HSE gives monoclinic BaBiO3 in C2/m (at 12 GPa) a longest distance from Bi to its first shell of neighbours of 2.242 Å and a change in volume of -7.966 %.
rev-vdW-DF2 predicts that Bi₂Te₃ (dibismuth tritelluride) in #12 (at 1 GPa) has a longest distance from Bi to its first shell of neighbours of 3.349 Å and a change in volume of -3.378 %.
r²SCAN gives Sr2Ga2Bi in Cmmm a longest distance from Bi to its first shell of neighbours of 3.129 Å.
r²SCAN gives La3LuBiSb3 in Amm2 (+0.75% biaxial strain in the (001) plane) a longest distance from Bi to its first shell of neighbours of 3.335 Å and a strain normal to the (001) plane of -0.530 %.